Compound, Symmetry, Case, Method, Remark, Result
GeSiCSn, "R3m, No. 160", "Sb_Sn, 1 in every 7 substituted", PBEsol, -, lattice constant a 3.746 Å; lattice constant c 18.29 Å; mean distance from the doped site to its 3 nearest neighbours 2.279 Å; change in volume per atom 0.732 %
VAuZn2, "P4/mmm, No. 123", "(110)-oriented surface, t_film = 7.7 Å", PBE, -, theoretical band gap 0.0 eV
HfZrTi2O8, Pm, -, PBE, -, density 6.149 g/cm³; mean distance to the nearest neighbour 1.981 Å; lattice constant a 5.355 Å; lattice constant b 3.442 Å; lattice constant c 7.427 Å; β of the conventional cell 103.3 °
Hf2TiNbN4, Pmn21, "Na substituting for Hf (site 2 of 2), 25% Na", r²SCAN+rVV10, -, density of states within about 0.4 eV of the Fermi level 0.243 states/eV per atom
LaCoSi, "P4/nmm, No. 129", "(100)-oriented surface, t_film = 8.0 Å", r²SCAN, -, density of states within about 0.2 eV of the Fermi level 0.464 states/eV per atom
In3P2As, "P3m1, No. 156", -, r²SCAN, -, lattice constant a 4.223 Å; lattice constant c 10.35 Å; density 5.003 g/cm³; mean distance to the nearest neighbour 2.570 Å; shortest distance between two atoms 2.557 Å
wurtzite HgS, -, "In_Hg, 1 in every 18 substituted", PET-OMat-S (machine-learned potential), -, substitution energy -1.2 eV
Cs3SbAsI9, "P3m1, No. 156", "neutral H_i, simulation box of 28 atoms", PBE+D3(BJ), doubtful, net spin moment of the cell 0.333 μB; largest spin moment on one atom 0.114 μB
Na2BaCdSb2, "Pmc21, No. 26", -, SevenNet-l3i5 (machine-learned potential), -, shear modulus (Hill average) 7.20 GPa; Young's modulus (Hill average) 19.57 GPa; highest zone-centre vibration of the computed cell 163.6 cm⁻¹; Poisson's ratio (Hill average) 0.359; longitudinal speed of sound in a polycrystal 2.651 km/s; transverse speed of sound in a polycrystal 1.242 km/s
AuAg, "P-6m2, No. 187", "(11-20)-oriented surface, t_film = 5.8 Å", PBE, -, work function 4.6 eV
antifluorite Mg2Ge, Fm-3m, "In substituting for Ge, 1 in 16", r²SCAN+D3(BJ), doubtful: it includes the strain energy of another functional's geometry, substitution energy 1.3 eV
PdIr, "R-3m, No. 166", "(10-11)-oriented surface, t_film = 9.4 Å", PBEsol, -, mean distance to the nearest neighbour 2.645 Å; distance between the film's outermost nuclei 8.757 Å; shortest distance between two atoms 2.592 Å